Simulation summary

With r2SCAN+rVV10, we obtain for the reaction Sn-O + H2 → Sn-H + H-O of one molecule with one Sn-O bond in ZnSnO3 (amorphous) (activated complex, typical bond of 2 Å, Sn bonded to 5 O, leaving O to 2 Sn and 1 Zn at 126° and 132° to it) (remark: a learned potential made the glass; reducing the cations instead may be far more favourable; the attacked bond doesn't fully break) an imaginary normal-mode frequency with the remainder of the glass matrix immobilized of 845 cm⁻¹, a distance of the departing oxygen atom from the attacked tin atom of 2.11 Å, an internuclear distance r between the target tin and the molecule's hydrogen atom that attacks it of 2.31 Å, a distance between the attacking H of the molecule and the transferred H of 1.12 Å and a distance between the leaving-group oxygen and the transferring hydrogen of 1.13 Å.
Calculations on the reaction Si-O + HCl → Si-Cl + H-O of one molecule with one Si-O bond in a-SiO2 after densification (at the top of the reaction barrier for one typical 1.63 Å bond, first shell of attacked Si: 4 O, of departing O: 2 Si, starting angle at O 124°) with r2SCAN+rVV10 (remark: the glass is a bond-switching model; the attacked bond doesn't fully break) yield an imaginary normal-mode frequency with the remainder of the glass matrix immobilized of 128 cm⁻¹, a distance of the departing oxygen atom from the attacked silicon atom of 1.79 Å, a distance from the molecule-derived Cl to the attacked Si site of 2.63 Å, an internuclear distance r from the transferred H to the Cl of the attacking molecule of 1.66 Å and a distance between the leaving-group oxygen and the transferring hydrogen of 1.07 Å.